Computed values

In experiments on Cr2CuS4 (spinel, Fd-3m), the band gap is 0 eV (metallic, no gap). Within HSEsol, monoclinic Cr₂CuS₄ [P2/m, No. 10] is found to have a theoretical band gap E_g of 0.0 eV.
Experiment gives SiO2 (hexagonal, P3121) a band gap of 8.9 eV (direct). Within r²SCAN-L, SiO2 [I41/amd] is found to have a theoretical band gap E_g of 6.6 eV.
monoclinic Ge₂Pb₇C₃ [Cm, No. 8] was studied in PET-MAD-S 1.6 (machine-learned potential) (remark: without LO-TO splitting), where its maximum zone-center phonon frequency (no LO-TO splitting) equals 592 1/cm.
Within DFT-PBEsol, tetragonal Sn₄SSe₂Te [P4/mmm, No. 123] (remark: without LO-TO splitting) is found to have a maximum zone-center phonon frequency (no LO-TO splitting) of 169 1/cm.